DFT-HSE06 run on Ga3SSeTe, 2D sheet (remark: doubtful) finished: ionization potential = 5.73 eV
r2SCANh run on rhombohedral CrF6Mo [R-3, #148], Mo(Cr)⁰ defect, supercell size: 32 atoms finished: largest spin moment on one atom = 2.937 μB